tetragonal MgLuNO (No. 123)
functional: r2SCAN
lowest optical phonon at the zone centre (negative if imaginary): 111.0 cm⁻¹

black elemental phosphorus, ε = -2.25% along [100], all other strain components zero
functional: HSE06+D3(BJ)
lowest optical phonon at the zone centre (negative if imaginary): 72.75 cm⁻¹

cubic V6ZnAu (No. 200)
functional: PBEsol
lowest optical phonon at the zone centre (negative if imaginary): 116.7 cm⁻¹

tetragonal ordered Sn0.3Si0.7 (No. 119), -1.5% (001) biaxial strain, out-of-plane dimension fixed
functional: GFN1-xTB (tight binding)
lowest optical phonon at the zone centre (negative if imaginary): -27.61 cm⁻¹

Fr6Se2IBr (P-6m2)
functional: PET-MAD-S 1.6 (machine-learned potential)
lowest optical phonon at the zone centre (negative if imaginary): -38.12 cm⁻¹

rhombohedral In3Ga5P2As6 (No. 160), pressure: 1 GPa
functional: r2SCAN
lowest optical phonon at the zone centre (negative if imaginary): 27.08 cm⁻¹

Sb4O2S2TeSe (Cm), -1% uniaxial strain along [010]
functional: rVV10
lowest optical phonon at the zone centre (negative if imaginary): 32.83 cm⁻¹

W2OF8 (C2/m), +2.4% biaxial strain in the (001) plane
functional: r2SCAN+rVV10
lowest optical phonon at the zone centre (negative if imaginary): 23.72 cm⁻¹

RbKPdC2 (P3m1)
functional: PBEsol
lowest optical phonon at the zone centre (negative if imaginary): 43.03 cm⁻¹

trigonal Ge3S2Se4 (No. 164)
functional: r2SCAN+rVV10
lowest optical phonon at the zone centre (negative if imaginary): 19.61 cm⁻¹

orthorhombic InGa3PAs3 (No. 25)
functional: PBEsol
lowest optical phonon at the zone centre (negative if imaginary): 50.76 cm⁻¹

tetragonal SrCuNiP2 (No. 119)
functional: PET-OMat-S (machine-learned potential)
lowest optical phonon at the zone centre (negative if imaginary): 82.85 cm⁻¹

trigonal NbSi4C5 (No. 156)
functional: MACE-MPA-0 (machine-learned potential)
lowest optical phonon at the zone centre (negative if imaginary): 87.53 cm⁻¹

D03 triiron silicide
functional: AM05
lowest optical phonon at the zone centre (negative if imaginary): 264.5 cm⁻¹

triclinic BaAg2GeSSe3 (No. 1), uniaxial [100] strain of +2%
functional: HSE06
lowest optical phonon at the zone centre (negative if imaginary): 32.26 cm⁻¹

hexagonal LaTeF (No. 187)
functional: LDA
lowest optical phonon at the zone centre (negative if imaginary): 118.5 cm⁻¹

V3AuCu (I4mm)
functional: PBEsol
lowest optical phonon at the zone centre (negative if imaginary): 119.5 cm⁻¹
resistivity from phonons at 300 K (in the basal plane): 38.69 μΩ cm
resistivity from phonons at 300 K (along c): 59.92 μΩ cm
electron-phonon coupling constant λ: 0.557
electrons' mean free path at 300 K: 2.755 nm

Li2HfCl6 (R-3)
functional: rVV10
lowest optical phonon at the zone centre (negative if imaginary): 82.66 cm⁻¹

BaSrCa2Ge2 (Pmn21), on the lattice of BaSrCa2Sn2
functional: HSE06
lowest optical phonon at the zone centre (negative if imaginary): 46.04 cm⁻¹

orthorhombic distrontium stannate (No. 55)
functional: r2SCAN
lowest optical phonon at the zone centre (negative if imaginary): 92.19 cm⁻¹
mean lattice thermal conductivity at 300 K: 8.790 W/(m K)
mean lattice thermal conductivity at 300 K with a single isotope of each element: 8.849 W/(m K)

tetragonal Ag2CdTiTe4 (No. 121)
functional: PBEsol
lowest optical phonon at the zone centre (negative if imaginary): 29.13 cm⁻¹

rhombohedral Zr2CrN (No. 166)
functional: PET-OMat-S (machine-learned potential)
lowest optical phonon at the zone centre (negative if imaginary): 96.63 cm⁻¹

tetragonal AgCuZnSnTe4 (No. 82)
functional: LDA
lowest optical phonon at the zone centre (negative if imaginary): 41.95 cm⁻¹

hexagonal MnAl5 (No. 189), +0.5% biaxial strain parallel to (0001)
functional: PBEsol
lowest optical phonon at the zone centre (negative if imaginary): 169.2 cm⁻¹